* Rh$_{7}$Au (Fm$\bar{3}$m, #225), +1.2% uniaxial deformation along [110]: DFT-LDA average DOS within approximately ±0.2 eV of the Fermi level 1.696 states/eV per atom
* Sn2Cd3STe4 (C2/m): GGA-PBEsol average DOS within approximately ±0.2 eV of the Fermi level 0.209 states/eV per atom
* PbHgSi2P4 (I-4, No. 82): AM05 average DOS within approximately ±0.2 eV of the Fermi level 0.187 states/eV per atom
* VRb$_{2}$Br$_{5}$ (I4mm, #107), [001] axis strained by -2.4%, remaining dimensions unchanged: r2SCAN meta-GGA (remark: doubtful: the average over energy may be far from the value at the Fermi level itself, and can even change the other way) average DOS within approximately ±0.2 eV of the Fermi level 0.696 states/eV per atom
* Al$_{4}$CuScGe$_{2}$ (R$\bar{3}$m, #166), +1.2% shear, axes [0001] and [11$\bar{2}$0]: r2SCAN meta-GGA average DOS within approximately ±0.2 eV of the Fermi level 0.178 states/eV per atom, strain energy per atom 0.513 meV atom⁻¹, τ$_{shear}$ 0.769 GPa
* MoNiO$_{3}$ (R$\bar{3}$, #148): PBEsol+SOC average DOS within approximately ±0.2 eV of the Fermi level 0.390 states/eV per atom, highest spin magnetic moment among all atomic sites 1.094 Bohr magnetons, highest atom-resolved orbital moment m$_{L}$ in absolute value 0.103 Bohr magnetons
* Li$_{3}$Mg (Pm$\bar{3}$m, #221), lattice parameters set to MgGa$_{3}$ values: DFT-LDA average DOS within approximately ±0.2 eV of the Fermi level 0.438 states/eV per atom
* Ir$_{3}$CoGe$_{2}$ (P$\bar{6}$m2, #187), P = 2 GPa: v2-sregTM average DOS within approximately ±0.2 eV of the Fermi level 0.600 states/eV per atom
* Ta$_{2}$LaGe$_{2}$ (I4/mmm, #139), +1.5% equibiaxial strain in (100), other strain components zero: TASK average DOS within approximately ±0.2 eV of the Fermi level 0.264 states/eV per atom
* AuPd$_{3}$Cr (C2/c, #15), NM calculation: GGA-PBEsol average DOS within approximately ±0.2 eV of the Fermi level 1.037 states/eV per atom, total energy with respect to the ferromagnetically initialized calculation 442.7 meV per Cr atom
* Ga$_{2}$NiBa (Cmcm, #63): GGA-PBEsol average DOS within approximately ±0.2 eV of the Fermi level 0.598 states/eV per atom
* Ru$_{2}$Cr (C2/m, #12): rev-vdW-DF2 average DOS within approximately ±0.2 eV of the Fermi level 1.047 states/eV per atom
* BiBa$_{3}$As$_{4}$ (Immm, #71), +0.75% uniaxial deformation along [001]: BEEF-vdW average DOS within approximately ±0.2 eV of the Fermi level 0.355 states/eV per atom
* SnTe$_{3}$ (P4/nmm, #129), lattice parameters set to PbTe$_{3}$ values: SG4 (remark: doubtful) average DOS within approximately ±0.2 eV of the Fermi level 0.487 states/eV per atom
* V4MnIr5 (P4/mmm): rMS-RPBEl average DOS within approximately ±0.2 eV of the Fermi level 1.015 states/eV per atom, spin polarization near the Fermi level 8.50 %, highest spin magnetic moment among all atomic sites 2.768 Bohr magnetons
* rocksalt ScSb: HISS average DOS within approximately ±0.2 eV of the Fermi level 0.096 states/eV per atom, Voigt–Reuss–Hill shear modulus 45.12 GPa, aggregate Young's modulus Y (VRH) 112.3 GPa, elastic tensor component C$_{11}$ 163.9 GPa, elastic tensor component C$_{12}$ 28.00 GPa, elastic tensor component C$_{44}$ 34.11 GPa
* Pt$_{2}$Pd$_{4}$La$_{2}$Si (C2/m, #12): GGA-PBEsol average DOS within approximately ±0.2 eV of the Fermi level 0.400 states/eV per atom
* Pt$_{2}$Nb (Immm, #71): SOGGA average DOS within approximately ±0.2 eV of the Fermi level 0.515 states/eV per atom, mean Fermi speed 6.383 10⁵ m/s
* NiSbSe$_{4}$ (C2/m, #12): HSE06 hybrid DFT average DOS within approximately ±0.2 eV of the Fermi level 0.460 states/eV per atom
* AuCaAs (I4$_{1}$md, #109): r2SCAN meta-GGA average DOS within approximately ±0.2 eV of the Fermi level 0.275 states/eV per atom, total energy with respect to the P$\bar{6}$m2 structure 40.96 meV atom⁻¹
* CaCo2Si2 (I4/mmm): GGA-PBEsol average DOS within approximately ±0.2 eV of the Fermi level 0.421 states/eV per atom, Voigt–Reuss–Hill shear modulus 86.65 GPa, aggregate Young's modulus Y (VRH) 210.9 GPa, elastic tensor component C$_{11}$ 239.1 GPa, elastic tensor component C$_{12}$ 85.93 GPa, elastic tensor component C$_{13}$ 72.45 GPa
* Ni$_{2}$SrP$_{2}$ (I4/mmm, #139): HSE06 hybrid DFT average DOS within approximately ±0.2 eV of the Fermi level 0.427 states/eV per atom
* Co$_{2}$Ru$_{3}$ (I4/mmm, #139), [001] axis strained by +2.4%, remaining dimensions unchanged: r2SCAN meta-GGA (remark: doubtful: it relaxed to a cell whose proportions differ from the given one's by over 8%) average DOS within approximately ±0.2 eV of the Fermi level 1.028 states/eV per atom, spin polarization near the Fermi level -23.63 %, highest spin magnetic moment among all atomic sites 2.071 Bohr magnetons, orbital contribution to the magnetic moment of the most magnetic element 0.083 Bohr magnetons, strain energy per atom 7.925 meV atom⁻¹, uniaxial stress (tension positive) 7.933 GPa
* Co$_{2}$SSe$_{2}$ (R$\bar{3}$m, #166), lattice parameters set to Mn$_{2}$SSe$_{2}$ values: r²SCAN+rVV10 average DOS within approximately ±0.2 eV of the Fermi level 0.264 states/eV per atom
* TiSe2 (R-3m): SOGGA average DOS within approximately ±0.2 eV of the Fermi level 0.309 states/eV per atom, mean Fermi speed 3.817 10⁵ m/s
* NiRuVSi$_{3}$ (Pmm2, #25): OFR2 average DOS within approximately ±0.2 eV of the Fermi level 0.449 states/eV per atom
* TaMo$_{2}$TiSi$_{4}$ (Pmm2, #25), (100) plane strained biaxially by +1.2%: vdW-DF3-opt1 (remark: doubtful) average DOS within approximately ±0.2 eV of the Fermi level 0.460 states/eV per atom
* Pt$_{2}$Si$_{3}$ (P6$_{3}$/mmc, #194), P = 12 GPa: LAK average DOS within approximately ±0.2 eV of the Fermi level 0.223 states/eV per atom
* BaAuAlH6 (F-43m, No. 216): DFT-LDA average DOS within approximately ±0.2 eV of the Fermi level 0.127 states/eV per atom
* ZnSnPbSe$_{3}$ (I4mm, #107): GGA-PBEsol (remark: doubtful: the average over energy may be far from the value at the Fermi level itself, and can even change the other way) average DOS within approximately ±0.2 eV of the Fermi level 0.140 states/eV per atom
* RuCoCuAl (P4mm): vdW-DF average DOS within approximately ±0.2 eV of the Fermi level 1.227 states/eV per atom, mean Fermi speed 2.561 10⁵ m/s, spin polarization near the Fermi level -35.22 %, highest spin magnetic moment among all atomic sites 0.914 Bohr magnetons
* Pb$_{4}$SiGe$_{3}$ (Pmm2, #25), lattice parameters set to Sn$_{4}$SiGe$_{3}$ values: DFT-LDA average DOS within approximately ±0.2 eV of the Fermi level 0.236 states/eV per atom